Calculated properties

F on N's site next to Mn on Ga's site in wurtzite GaN (P63mc) (charge -1, spin 5/2, about C1 symmetry, nucleus: Ga with 3 N at 2.00 to 2.06 Å, 3.08 Å from the atom with the most spin) was studied in r²SCAN on HSE06 geometries, where its ⁶⁹Ga nuclear quadrupole coupling eQV_zz/h equals -23.1 MHz and its site spin magnetisation (Voronoi-cell integration) equals 0.005 electrons.
A calcium substitutional on gallium in beta-gallia (charge +1, spin 1, on the Ga site with 6 O at a mean 2.00 Å, about C1 symmetry, nucleus: Ga with 4 O at 1.81 to 1.88 Å, 4.99 Å from the atom with the most spin) was studied in r²SCAN on HSE06 geometries, where its ⁶⁹Ga nuclear quadrupole coupling eQV_zz/h equals 31.6 MHz and its site spin magnetisation (Voronoi-cell integration) equals -0.004 electrons.